Compound  System  Functional  Remark  Binding energy of the Ir 4f7/2 photoemission line (zero at the Fermi level, calibrated using one measured line) [eV]  Ir 4f7/2 BE shift from the substrate signal [eV]
(2×2)-O_fcc/Ir(111) at θ_O = 0.25  surface Ir atom (bonded to 9 Ir, and to 2 C of the adsorbate; 1.0 Å below the adsorbate-free surface's top heavy atom) beside intact adsorbed hexafluorobutadiene, at a coverage of 0.98/nm²  RPBE ΔSCF on r2SCAN+rVV10 geometries  its lab check passed, but had no case like this; at best metastable, as a reacted form is lower; a bond of the surface opens  60.79  -0.02